[RPBE ΔSCF on r2SCAN+rVV10 geometries] pristine copper (111) substrate, surface Cu atom (bonded to 9 Cu, and to N of the adsorbate; 0.1 Å above the adsorbate-free surface's top heavy atom) beside intact adsorbed SiH3(NEt2), adsorbed at a surface density of 1.14 × 10¹⁴ per cm² (remark: its lab check passed, but had no case like this): EB(Cu 2p3/2) (EF = 0, calibrated to one experimental line) = 932.61 eV, binding energy offset of the copper 2p3/2 photoemission peak from the substrate's own peak = -0.20 eV